Calculated properties

Task: estimate the PBEsol ΔSCF on r2SCAN+rVV10 geometries result for a Cl atom (bonded to 2 Zn of the surface) of reacted MoO2Cl2 (split into ClMoO2 (on Ga and O) and Cl (on Zn)) on bare non-crystalline InGaZnO$_{4}$ (adsorbed at an areal density of 0.86/nm²) (remark: not checked against measurements; one small patch, and a learned potential made the glass; other products may be lower).
Answer: Cl 2p3/2 XPS chemical shift referenced to the Cl atom bonded to Mo in the free MoO$_{2}$Cl$_{2}$ molecule -1.95 eV

Task: estimate the RPBE//rev-vdW-DF2 result for NH on RhAl(110) with mixed Al/Rh termination (lateral cell area: 1.01 nm²) (remark: not checked against measurements; the surface itself rearranges; may be far too high, as forms that rebuild the surface were set aside).
Answer: average formation energy per adsorbed species at 13.8 per square nanometre, relative to NH$_{3}$ and H$_{2}$ in the gas phase 0.99 eV

Task: estimate the r2SCAN+rVV10 result for the reaction Si-H* + SnCl4 → Si-Cl* + SnHCl3 on Si(110), with one H on each top Si atom (1.25 nm² cell) (remark: this method missed its lab check on barriers).
Answer: surface reaction barrier starting from the adsorbed state 1.39 eV and transition-state energy referenced to the reactants at infinite separation 1.04 eV

Task: estimate the r2SCAN+rVV10 result for the reaction Hf(NMe2)4 → HfC8H24N4(H)* (in which the surface's O-H bond parts, with what it took from the surface in brackets; Hf(NMe2)4 = tetrakis(dimethylamido)hafnium) at a full inhibitor layer of (dimethylamino)trimethylsilane (bound by SiMe3(NMe2) + H* → SiC3H9* + C2H7N; 2.5 per nm²) on amorphous HfO$_{2}$ with 6.7 OH/nm² (slab cell with a surface area of 1.19 nm²) (remark: one patch of a glass that a learned potential made).
Answer: reacting N–H bond distance at the saddle point 1.34 Å and reacting O–H bond distance at the saddle point 1.20 Å